DFT (PBEsol) run on niobium(IV) sulfide (NbS₂), isolated sheet, in the NbSe₂ lattice finished: density of states within about 0.2 eV of the Fermi energy = 0.946 states/eV per atom
DFT (r2SCAN) run on TiNb₂Mo₅ (space group #8), (001) plane strained biaxially by -2.4%, remaining dimensions unchanged finished: density of states within about 0.2 eV of the Fermi energy = 0.599 states/eV per atom, total energy per atom referenced to zero strain = 33.60 meV atom⁻¹, mean in-plane stress (negative in compression) = -14.03 GPa